r²SCAN with HSE06 band edges predicts that a ruthenium interstitial in monoclinic ordered In0.125Al0.875N (Cm, No. 8) (an ordered alloy) (remark: a lower state may be missing; less sure for a partly filled d or f shell; a charge may not be stable; the host's gap may be too narrow; not converged with the cell's size) has a transition level ε(-/2-) measured from the VBM of 4.46 eV and a transition level ε(-/2-) measured down from the CBM of 0.08 eV. DD-RSH-CAM gives antimony at the lead position in rhombohedral ordered PbZr0.5Ti0.5O3 (R3m, No. 160) (on the 3a site with 9 O neighbours at a mean 2.77 Å) (remark: this method missed its lab check) a transition level ε(3+/+) measured from the VBM of 0.88 eV, a transition level ε(3+/+) measured down from the CBM of 3.51 eV, a transition level ε(+/0) measured from the VBM of 3.30 eV and a donor ionization energy (+/0) of 1.08 eV.